Simulation summary

formula & symmetry & functional & result \\
\hline
rhombohedral bismuth nickel indium oxide (BiNi$_2$InO$_6$) & R3 & r²SCAN & computed band gap E$_g$ 0.00 eV \\
monoclinic Cd$_2$Sb$_2$AsI & C2/c & r2SCAN+rVV10 & computed band gap E$_g$ 0.79 eV \\
Na6CdCl8 & Fm-3m & r²SCAN & shear modulus 14 GPa; Young's modulus E 35 GPa \\
G-phase Sc$_6$Ni$_{16}$Ge$_7$ & - & r²SCAN & bulk modulus 162 GPa \\
monoclinic sodium tin oxide (Na$_4$SnO$_3$) & Cc & HSEsol & computed band gap E$_g$ 2.59 eV \\
orthorhombic rubidium manganese telluride (Rb$_2$Mn$_3$Te$_4$) & Ibam & r²SCAN & volume 34.0 A^3/atom \\
orthorhombic strontium palladium oxide (Sr$_2$PdO$_3$) & Immm & HSE & N$_v$*K* for holes (HSE06) 6.7; HSE06 hole effective mass along the lightest direction 0.60 m₀; HSE06 minimum direct VB1–VB2 splitting near the VBM 0.13 eV; assured p-type complexity factor at the HSE06 level 4.7; assured hole density-of-states effective mass (HSE06) 4.92 m₀ \\
(4 0 $\bar{1}$)-oriented monoclinic intermetallic Cr$_3$Rh$_7$ surface & C2/m & r²SCAN & work function φ 4.48 eV \\